* fcc Cu Σ5(210)[001] symmetric tilt grain boundary with substitutional Al, aluminum at an areal density of one atom per 0.14 nm² of interface, tensile loading normal to the interface at 0 K, no transverse strain allowed, 30-site bicrystal with a minimum width of 3.6 Å and interfaces 12 Å apart: PBEsol (remark: not checked against measurements; usually a few % past an instability) ideal tensile strength (ITS, max. normal stress) 20.1 GPa